First-principles data

Formula	Symmetry	Theory	Result
ScMnRh2	No. 225	r2SCAN	absorption of a small sphere in water (400 to 700 nm) 15 μm²/μm³; absorption of a small sphere in water (700 to 1350 nm) 4.0 μm²/μm³
Cs2HgS2	Pbam	r2SCAN+rVV10	energy above hull 0.0 meV/atom; cohesive energy 2.74 eV/atom; density 4.86 g/cm³; formation energy with spin-orbit coupling -1.060 eV/atom
Li2InGaSe4	No. 82	r2SCAN+rVV10	calculated band gap 2.39 eV
SrLaAgS3	C2/m	r2SCAN+rVV10	bulk over shear modulus 2.13; longitudinal sound speed 4.45 km/s; transverse sound speed 2.39 km/s; mean sound speed 2.67 km/s; Debye temperature 273 K; minimum lattice thermal conductivity 0.61 W/(m K)